monoclinic (P21/c) Hf0.5Zr0.5O2 with Er on 6.25% of the cation sites and compensating vacancies on 1.56% of the O sites, clamped to the polar phase's (111) plane at +2% biaxial strain, in its own lowest orientation, one quasi-random Hf15Zr15Er2O63 cell
functional: r2SCAN+rVV10
average effective coordination number of Er: 6.8
average bond distance of Er to its bonded neighbors: 2.256 Å
average effective coordination number of Hf: 6.6
average bond distance of Hf to its bonded neighbors: 2.121 Å
average effective coordination number of Zr: 6.6
average bond distance of Zr to its bonded neighbors: 2.135 Å

the gas-phase dissociative ionization e⁻ + Si2Me6 → SiMe2(SiMe3) + CH3⁺ + 2 e⁻
functional: ωB97M-V//ωB97X-D3(BJ)
remark: not checked against measurements
0 K thermochemical threshold energy: 13.55 eV

SiCl4 on am-Ta2O5 with a surface OH concentration of 4.7×10¹⁴ cm⁻², coverage 0.79 per nm², intact
functional: r2SCAN+rVV10
remark: one small patch, and a learned potential made the glass; the surface is metastable, as it has a lower form; at best metastable, as a reacted form is lower in r2SCAN+rVV10
surface distortion energy: 0.01 eV
adsorbate preparation energy: 0.00 eV
interaction energy (E_int) of the distorted fragments, adsorbate and surface: -0.64 eV
adsorption energy contribution from nonlocal vdW correlation: -0.45 eV
adsorption ΔZPE: 0.01 eV
harmonic wavenumber of the highest-frequency adsorbate mode: 614 cm⁻¹

amorphous InGaZnO_x (In/Ga/Zn molar ratio 1/3/2), Ga atom (bonded to 5 O at 1.86 to 2.23 Å), defect-free, quenched sample 5
functional: r2SCAN with semicore states
remark: such values missed their lab check; a learned potential made the glass
NQCC C_Q for Ga-71: -14.9 MHz